Simulation summary

formula, system, functional, remark, isotropic HFCC of ²⁹Si [MHz], axial spin-dipolar term b of the ²⁹Si A-tensor (A∥ = a_iso + 2b) [MHz]
Si-I, "interstitial Re atom, charge 0, spin 1/2, about D2 symmetry, nucleus: Si with 4 Si at 2.32 to 2.39 Å and 1 Re at 2.45 Å, 2.45 Å from the atom with the most spin, mean of 4 alike", DD-PBE0 on HSE06 geometries, sensitive to the k-mesh; the isotropic part lacks core polarization, -6.32, -9.03